| Crystal | Symmetry | Theory | Formation energy per atom [eV atom⁻¹] |
|---|---|---|---|
| inverse perovskite strontium lithium hydride | Pm-3m, #221 | r²SCAN+rVV10 | -0.6 |
| V3GaC2 | P63/mmc | r²SCAN | -0.6 |
| zirconium vanadate | R-3m, #166 | HSE | -2.8 |
| strontium tellurite | Ama2, #40 | BEEF-vdW | -2.0 |